DFT results

crystal & system & theory & remark & spin–orbit coupling (SOC) correction to the optical mass for rigid-band filling of the pure host to the same electron density [%] \\
\hline
F-43m phase of GaSb with Si-for-Ga substitution at 6.25% of the Ga positions (doping level 1.1×10²¹ cm⁻³) & periodic doping with neutral atoms, cell held at the pristine r2SCAN+rVV10 size and shape & r²SCAN & the same calculation in HSE06 missed its lab check & 2 \\